{"formula": "(10-10) NiTiSi surface", "sg": "P-62m, #189", "case": "15.7 Å thick", "xc": "hybrid DFT (HSE06)", "density of electronic states g(E) within roughly 0.2 eV on either side of the Fermi level [states/eV per atom]": 0.358}
{"formula": "VCo4Al5", "sg": "P4/mmm", "case": "(110) surface, 4.0 Å film", "xc": "r2SCAN+rVV10", "work function φ [eV]": 4.71}